Computed values

| crystal | case | theory | remark | XPS chemical shift of Zr 3d5/2 from the substrate component [eV] |
|---|---|---|---|---|
| bare monoclinic ZrO2(-111) | surface Zr atom (bonded to 6 O, and to O of the adsorbate; 1.1 Å below the adsorbate-free surface's top heavy atom; one of 3 alike) beside reacted Ti(OiPr)4 (split into C9H21O3Ti (on O and Zr) and C3H7O (on Zr)), coverage 0.56 per nm² | HSE06 ΔSCF on r2SCAN+rVV10 geometries | its lab check passed, but had no case like this; other products may be lower; less sure for a transition metal in a compound | -0.03 |